Calculations on substitutional magnesium on the zinc site (next to 4 Nb and 8 Zn) in NbZn₆Zr in P4/mmm (1/24 substitution) with PBEsol yield a substitutional energy of 0.44 eV. Calculations on the (112̄0) face of Au₂Sb in P6₃/mmc (slab thickness = 8.3 Å) with r2SCAN yield a calculated band-gap energy of 0.00 eV. With r2SCAN, we obtain for Ag₅As₂NaS₈ in Pm (remark: doubtful) an extinction coefficient k at 589 nm of 0.434. With r2SCAN+D4, we obtain for Ag₂MgS₄Si in I4̄2m (remark: doubtful: it includes the strain energy of another functional's geometry) a heat of formation of -0.81 eV atom⁻¹. With PET-OMat-S (machine-learned potential), we obtain for Cu substituting for Ni (site 2 of 2) in TiNi6Zn in P4/mmm (1 in 24) a substitutional energy of 0.10 eV. Calculations on AsBe₂P₃Si₂ in C2 with MACE-MPA-0+D3(BJ) (machine-learned potential) yield a Hill shear modulus of 55.30 GPa, a Young's modulus E in the Hill approximation of 141.0 GPa, a highest Γ-point phonon frequency of the simulation cell of 592.5 cm⁻¹, a mixing energy relative to BeSiP₂ and BeSiAs₂ in the I4̄2d structure of 0.716 meV per atom, a Voigt-Reuss-Hill Poisson ratio ν_VRH of 0.275 and a longitudinal wave velocity of the polycrystalline aggregate of 7.686 km/s. Calculations on the (010) face of Mo₄Nb in Fmmm (slab thickness = 6.7 Å) with HISS yield a calculated band-gap energy of 0.00 eV. With HSE06, we obtain for substitutional hafnium on the tantalum site in CoTa₂ in I4/mcm (1/16 substitution) a D(E) averaged from about 0.4 eV below to about 0.4 eV above EF of 0.639 states/eV per atom. With r2SCAN+rVV10, we obtain for substitutional phosphorus on the selenium site (site 1 of 3) in Nb₂S₅Se₃W₂ in P1 (1/6 substitution) a D(E) averaged from about 0.4 eV below to about 0.4 eV above EF of 0.496 states/eV per atom. With r2SCAN, we obtain for the (100) face of tungsten diphosphide in Cmc2₁ (slab thickness = 4.7 Å) a surface energy σ of 2.51 J/m². Calculations on the (110) surface of BSi2P in I-42d (5.3 Å film) with PBEsol yield a surface energy σ of 1.80 J/m². With HSE06, we obtain for Ir substituting for Rh in MgZnRhO4 in Imma (1 in 4) a D(E) averaged from about 0.4 eV below to about 0.4 eV above EF of 0.024 states/eV per atom, a DOS spin polarization near EF of -38.24 %, a M_tot per cell of 4 Bohr magnetons and a largest single-site spin moment (m_max) of 1.030 Bohr magnetons.